First-principles data

amorphous InGaZnO4, O atom (bonded to 2 In and 1 Ga; 3.43 Å from the defect) at interstitial H (charge -1; as a hydroxyl; nearest metals Zn at 2.3 Å, Ga at 2.5 Å, Zn at 2.8 Å, Ga at 2.9 Å and Ga at 3.2 Å)
functional: r2SCAN
remark: not checked against measurements; a learned potential made the glass; it may ionize in a larger cell; metals trap two of the electrons, and in HSE06 such forms are almost never as stable as charge +1; includes a lasting rearrangement of the glass; without the cell's charged background, about 0.2 eV higher per unit of positive charge; with the core hole its sign may differ
O 1s binding energy shift in the initial-state approximation, relative to the O mean in the pristine film: -0.40 eV
initial-state ΔBE(O 1s) vs. the same atom without the defect: -0.06 eV

the reaction cyclo[CH2CH2CH2CH2CH2CH]* → cyclo[CH2CH2CH2CH2CHCH]* + H* on Ru(10-15)
functional: optB88-vdW//rev-vdW-DF2
remark: not checked against measurements
ΔrE for separately adsorbed species: -0.59 eV

ZnO (zinc monoxide), O-site Se, in the q = +2 charge state
functional: r2SCAN
Bader charge of one O atom 1.9 Å from the defect center: -1.08 e
Bader charge of one Zn atom 2.4 Å from the defect center: 1.18 e
average Bader charge of 2 Zn atoms 2.5 Å from the defect center: 1.19 e
Bader charge of one Zn atom 2.6 Å from the defect center: 1.25 e
Bader charge of one O atom 3.1 Å from the defect center: -1.26 e
Bader charge of one O atom 3.2 Å from the defect center: -1.26 e

alpha-quartz SiO2 in P3221, Ge on Si's site next to N on O's site, charge +1, spin 1, about C1 symmetry, nucleus: N with 1 Si at 1.81 Å and 1 Ge at 1.90 Å, part of the defect and with the most spin
functional: PBEsol on HSE06 geometries
isotropic ¹⁴N hfcc: 21.7 MHz
dipolar hyperfine coupling T of ¹⁴N (A∥ = A_iso + 2T): -19.6 MHz
e²Qq/h (¹⁴N): -3.22 MHz
spin density integrated over the atom's Voronoi cell: 1.625 electrons

Al(CH3)2/Cu(111)
functional: rev-vdW-DF2
remark: this method missed its lab check
formation energy referenced to solid Al and gas-phase CH4 and H2: 0.46 eV

Al3Sc (scandium trialuminide) in Pm-3m, no. 221, isolated 3.06 nm thick (100) slab, 15 atomic planes, top and bottom surfaces terminated by aluminum
functional: PBEsol on rescaled r2SCAN geometries
Fermi-level DOS per atom: 0.307 states/(eV atom)

ruthenium substituted for copper at the (101)[010] symmetrical tilt grain boundary in theta-CuAl2, one solute per 0.92 nm² of boundary area
functional: RPBE
remark: not checked against measurements; a lower structure of the clean boundary exists
Rice-Wang strengthening energy per solute atom (positive = strengthening, negative = embrittling), solute in its most stable site on either fracture surface: 0.30 eV

F at an interstitial site in amorphous In-Ga-Zn oxide (In:Ga:Zn = 1:1:4 at. ratio), at a site where it rests at charge -1 as a fluoride ion, with F bonded to Zn at 2.01 Å, In at 2.40 Å, Zn at 2.49 Å, In at 2.57 Å, Fermi level at the conduction band minimum, against ½F2
functional: HSE06 (relaxed in HSE06)
remark: a learned potential made the glass; not checked against measurements; one site in one model
E^f (q = -1): -2.73 eV

monoclinic hafnium dioxide, Hf-site Al, in the q = -1 charge state
functional: r2SCAN
on-site force constant of Al along the softest direction: 10.1 eV/Å²
on-site force constant of Al along the intermediate principal axis: 11.8 eV/Å²
on-site spring constant k_max of aluminum in the direction of greatest stiffness: 16.6 eV/Å²

Cl⁺ fragment ion production via e⁻ + IrOCl3 → IrOCl2 + Cl⁺ + 2e⁻ in the gas phase
functional: CCSD(T)//ωB97X-D3(BJ)
remark: not checked against measurements; some of this molecule's thresholds have a large triples correction
thermochemical reaction threshold ΔE(0 K): 14.96 eV

rutile germanium oxide in P4_2/mnm, no. 136, Si_i diffusion, path: the lowest for long-range travel along one line, charge +4
functional: PBEsol
remark: not checked against measurements
lowest eigenvalue of the saddle-point elastic dipole tensor relative to the orientation-averaged ground state (positive for lattice expansion): -0.5 eV
second-largest eigenvalue of the migration dipole tensor P_sad − ⟨Pgs⟩, ground state averaged over its orientations, positive sign for dilation: -0.5 eV
largest principal value of the saddle-point elastic dipole tensor relative to the orientationally averaged ground-state dipole tensor (positive for lattice expansion): 1.6 eV

the reaction CH3C(CH2)(CH3)NH2* → CH3C(CH)(CH3)NH2* + H* on Ni(111)
functional: rev-vdW-DF2
C-H separation at the saddle point for the dissociating bond: 1.59 Å
TS imaginary mode frequency with a frozen slab (absolute value): 922 cm-1
q_ads(TS), net Bader charge: -0.24 e
zero-point vibrational energy correction to the forward reaction barrier: -0.13 eV